ωB97M-V//r2SCAN+rVV10 predicts that the reaction OH* + MeSO3H → O3SMe* + H2O (surface group's replacement) on hydroxylated bixbyite Y2O3(111) surface with a bridging OH density of 3.1 nm⁻² (1.94 nm² cell) (remark: not checked against measurements; a barrierless path may exist; a higher saddle may lie on the way; a lower path may exist; the product isn't quite the equation's; the saddle covers only a later part of the step; the saddle covers only part of the step; the saddle may be that of another motion) has a reverse activation energy from the adsorbed products of 0.82 eV.
DFT (PBEsol) predicts that a single Pt adatom on Rh(111) (remark: the same calculation in r2SCAN+rVV10 missed its lab check on barriers) has a lowest-barrier direction's hop activation energy of 0.191 eV.
rev-vdW-DF2 predicts that the reaction SiHN(CH3)2* → SiN(CH3)2* + H* on Sc/Si-terminated ScSi(010) (axes c < a < b) (remark: this method missed its lab check) has a forward activation barrier from the adsorbed reactant of 0.40 eV.
r2SCAN+rVV10 on r2SCAN geometries predicts that one impact of a neutral 5 eV H atom on reorganized amorphous Si3N4 network with fluorine and NH present (incident along the normal, on a line that passes 1.77 Å from H 0.7 Å above the top and 1.30 Å from N at the top, slab at 0 K, at the moment of the greatest force on the projectile) (remark: not checked against measurements; one trajectory, not a mean; a learned potential made the glass) has a potential energy change ΔE_pot from the resting slab and far-off projectile of 3.28 eV.
LAK on r2SCAN geometries predicts that a Ga atom (neighbours O at 1.78, 1.84, 1.86 and 1.97 Å; nearest metal Ga at 2.94 Å; 3.69 Å from the defect) at an O vacancy with one H 3.6 Å away (charge 0; as H on metal; the missing O was bonded to 1 In, 2 Ga and 1 Zn; the metals nearest to the vacant site are Ga at 1.8 Å, Zn at 2.7 Å, Ga at 3.0 Å, Ga at 3.4 Å and Ga at 3.7 Å) in amorphous InGaZnO4 of low density (4.75 g/cm³) (remark: a learned potential made the glass; this form is never the stable one in HSE06) has a s-channel spin population in the atom's projector augmented-wave sphere of 0.002 electrons, an on-site p spin magnetisation within the PAW radius of 0.003 electrons and a spin-up minus spin-down d occupation in the atom's PAW sphere of 0.001 electrons.
rev-vdW-DF2 gives the band of the C-O stretch of CO bonded to Ru (the lower in wavenumber of 2 such; one mode per cell) at the reacting site after the step Ru(dmbd)(CO)3 → Ru(dmbd)(CO)2* + CO (dmbd = 2,3-dimethylbutadiene) on OH-terminated α-Al2O3(0001) with 15.3 bridging OH nm⁻² (1.4 nm² cell) (remark: not checked against measurements; the product may have lower forms) an IR band intensity per simulation cell (electric field along the surface normal) of 0.0 km/mol.
PBEsol on r2SCAN geometries predicts that interstitially incorporated Li in amorphous Ta40W35Si25 (relaxed from the largest voids, mean over sites) (remark: not checked against measurements; a learned potential made the glass; the glass settled further at some sites) has a solution energy relative to bulk Li of 0.78 eV.
HISS predicts that a complex of an arsenic-on-gallium antisite defect and interstitial hydrogen (As_Ga–H_i) in cubic GaAs (net spin 1 μB at charge 0 and 0 μB at charge -1) (remark: one charge is never the lowest (negative U); this method missed its lab check) has a trap level E_t − E_v (0/−1) of 1.28 eV and a trap depth E_c − E_t (0/−1) of 0.44 eV.
DD-PBE0 on HSE06 geometries predicts that chromium incorporated on the titanium sublattice (CrTi) in antiferrodistortive TiSrO3 (charge +1, spin 1/2, about C1 symmetry, nucleus: Sr with 12 O at 2.65 to 2.95 Å, 3.31 Å from the atom with the most spin) (remark: some of the distortion may be the host's own; the isotropic part lacks core polarization) has an isotropic ⁸⁷Sr hyperfine coupling constant of -0.39 MHz and an axial part (A∥ − A_iso)/2 of the ⁸⁷Sr hyperfine interaction of -0.14 MHz.
r2SCAN meta-GGA gives a Si₂Ge≡Ge• centre near the SiO2/relaxed Si0.5Ge0.5(001) interface (1.4 Å into the Si0.5Ge0.5 from interface 1, total charge +1, reaction: Ge-H + H on an anion → bare Ge + H2) (remark: one path at one site in one model; the reactants have a lower arrangement; the same calculation in HSE06 missed its lab check) a forward activation energy of 0.06 eV and a reaction energy of -0.35 eV.
LAK on r2SCAN geometries predicts that the 12 Zn atoms in amorphous In-Ga-Zn-O (In:Ga:Zn = 3:2:1) (defect-free, quenched sample 5) (remark: such values missed their lab check; a learned potential made the glass) has a mean absolute C_Q(⁶⁷Zn) (all sites) of 20.5 MHz, an average magnitude of C_Q(⁶⁷Zn) for the 6 Zn atoms bonded to 4 O of 22.7 MHz and an average magnitude of C_Q(⁶⁷Zn) for the 5 Zn atoms bonded to 5 O of 17.8 MHz.
r2SCAN+rVV10 predicts that H2O2 on θ-TaN(0001) carrying a complete NH overlayer in the lattice sites of the next N layer (coverage 1.12 per nm², intact) (remark: an idealized termination) has a net Bader charge of the adsorbate of -0.03 e and a Δφ upon adsorption of 0.36 eV.
RPBE on rescaled r2SCAN geometries predicts that a freestanding 0.74-nm-thick (10-11)-oriented thin film of hexagonal VSi2 (P6_222) (16 atomic layers, both faces Si-terminated and cut 0.60 Å above the next Si layer) (remark: this method missed its lab check on elements' work functions) has an electron work function of 4.89 eV.
r2SCAN+rVV10 predicts that a surface Ge atom (bonded to 3 Ge, and to F of the adsorbate; 0.6 Å below the adsorbate-free surface's top heavy atom) beside reacted SF4 (split into F2S (on Ge) and 2 × F (on Ge)) on bare Ge(100) p(2×2) surface with tilted dimers (coverage 0.78 per nm²) (remark: other products may be lower) has a minimum bond distance r_min(Ge–Ge) of 2.46 Å, a maximum bond distance r_max(Ge–Ge) of 2.56 Å and a germanium–fluorine bond distance to the adsorbate of 1.76 Å.
r2SCAN with HSE06 band edges predicts that Cd on Hf's site in HfZrO4 (P-1) (an ordered alloy) (remark: a further charge may be stable) has a highest stable charge state of 0.00 e and a lowest stable net charge of -2 e.
optB88-vdW//rev-vdW-DF2 predicts that SiH3CH3* → CH3* + SiH3* on Si-terminated Mo3Si(110) with 3.0 CO nm⁻² preadsorbed (1.35 nm² cell) (remark: not checked against measurements) has a ΔE_r (each adsorbed species calculated separately) of 0.14 eV.
r2SCAN+rVV10 gives a free-standing (001) film of 6 cation layers cut from antipolar orthorhombic (Pbca) ZrO2 (indexed on a 10.1 × 5.3 × 5.1 Å cell, at +3% biaxial strain, bare) (remark: not checked against measurements; it may have no barrier to the lower form; only metastable) an average bond length of 4-fold coordinated surface O of 2.29 Å and an average Bader charge on surface O atoms bonded to 4 cations of -1.39 e.
collision-limit rate theory on CCSD(T)//ωB97X-D3(BJ) predicts that the gas-phase protolysis In(NH2)2Cl + NH3 → In(NH2)3 + HCl (remark: the same calculation in ωB97M-V missed its lab check on rates; no saddle was found, and the real rate may be far lower) has a decadic logarithm of an upper limit on the reaction rate constant in cm³ per molecule per second at 100 °C in the high-pressure limit of -25.0, a decadic logarithm of an upper limit on the reaction rate constant in cm³ per molecule per second at 200 °C in the high-pressure limit of -21.7, a decadic logarithm of an upper limit on the reaction rate constant in cm³ per molecule per second at 300 °C in the high-pressure limit of -19.5 and a decadic logarithm of an upper limit on the reaction rate constant in cm³ per molecule per second at 400 °C in the high-pressure limit of -17.9.
r2SCAN+rVV10 gives the band of the bend of OH bonded to Si (mixed with the Si-O stretch of OH bonded to Si; motion of the slab's own bonds; the higher in wavenumber of 2 such; one mode per cell) at the reacting site after the step O-HfCl3* + iPrOH → O-HfCl2(OiPr)* + HCl (earlier: HfCl4 binds at O-H and loses Cl as HCl) on hydroxylated (101) face of α-cristobalite SiO2 with 4.9 OH nm⁻² present as single silanols (1.6 nm² cell) (remark: such values missed their lab check in r2SCAN+rVV10; the product may have lower forms) a harmonic frequency of 978 cm⁻¹.
LAK on r2SCAN geometries gives Sn-doped MgZnO2 (Pmc2₁) with 3.12% of the Mg sites replaced by Sn (6.6×10²⁰ cm⁻³) (ordered alloy, periodic array of neutral dopants, at the undoped r2SCAN lattice, no spin-orbit coupling) (remark: not checked against measurements) a calculated mean energy of the lowest dopant-induced gap band relative to the valence-band maximum of 0.11 eV, a calculated impurity band bottom of the lowest in-gap band, above the VBM of 0.08 eV, a calculated top of the lowest impurity band in the gap above the valence band edge of 0.15 eV, a filling fraction of the lowest-lying in-gap impurity band of 100 %, a Sn weight of the lowest impurity band in the band gap of 0.0 % and a weight on Sn neighbor sites of the lowest-lying impurity band in the gap of 19 %.
harmonic transition-state theory on r2SCAN+rVV10//rev-vdW-DF2 gives H atom transfer from adsorbed SiH3CH3 to the Si-terminated Mo5Si3(110) surface, leaving SiH2CH3* (remark: the same calculation in rev-vdW-DF2 missed its lab check on barriers; the barrier may be too low, as DFT didn't follow the whole path; it probably has a faster way to split) a decadic logarithm of the forward rate coefficient in s⁻¹ at 200 °C of 12.6, a decadic logarithm of the forward rate coefficient in s⁻¹ at 300 °C of 12.7, a decadic logarithm of the forward rate coefficient in s⁻¹ at 400 °C of 12.7, a log10 k_b (s⁻¹ per site, unit coverages) at 300 °C of 6.5 and a log10 of the reactive sticking coefficient at 300 °C of 0.0.
PBEsol ΔSCF on HSE06 geometries predicts that a Si atom (bonded to 2 O at 1.65 to 1.68 Å, 1 C at 1.88 Å and 1 Si at 2.37 Å; 1.5 Å from the defect's centre; 0.7 Å into the amorphous SiO2 from the interface) at an O vacancy (charge -2; 2.0 Å into the amorphous SiO2 from the interface) in a stack of SiO2 on 4H-SiC(11-20) (remark: atoms' shifts narrowly missed their lab check; one small model of the interface; its carriers may lie in a trap of the stack's own; the defect has rebonded away from its first site; the frozen core made Si's shifts 12% too large in test molecules) has a Si 2p core-level shift relative to the same atom in the defect-free structure of -1.60 eV, an initial-state term of ΔE_B(Si 2p) relative to the same atom in the defect-free model of -1.22 eV and a final-state term of ΔE_B(Si 2p) relative to the same atom in the defect-free model of -0.38 eV.
r2SCAN on HSE06 geometries gives S on N's site next to S on N's site in wurtzite AlN (P63mc) (charge -1, spin 1/2, about Cs symmetry, nucleus: Al with 3 N at 1.89 to 1.90 Å and 1 S at 2.25 Å, with the most spin) an aluminum-27 nuclear quadrupole coupling eQV_zz/h of 2.21 MHz and a spin-up minus spin-down electron count in the atom's Voronoi cell of 0.295 electrons.
TASK on r2SCAN geometries predicts that the F-43m InAs host with tin incorporated at 3.12% of the arsenic lattice positions (5.6×10²⁰ cm⁻³) (periodic array of neutral dopants, at the undoped r2SCAN+rVV10 lattice, no spin-orbit coupling) (remark: not checked against measurements) has a band-unfolding weight on the Fermi surface of 62 %, a Sn-projected weight of the band at E_F of 16 % and a host band weight on the substitution site before doping (at the Fermi surface) of 2.3 %.